Calculated properties

| crystal | symmetry | functional | average volume per atom [Å³ per atom] |
|---|---|---|---|
| Mg2MoN2I | P-6m2 | revPBE | 16 |